With r2SCAN meta-GGA, we obtain for interstitial B at the metastable form of the coincidence interface of Si-terminated NiSi2(111) with N-terminated TiN(111) (one solute atom per 0.88 nm², matched at 7:12 surface cells, rotated by 10.9°, TiN strained by -2.8% and -2.8%) (remark: not checked against measurements; an idealized interface, with no sites tried inside the TiN; the clean interface may be only metastable) a segregation energy from an interstitial site in bulk NiSi2 (negative if bound) (most stable site) of -3.64 eV.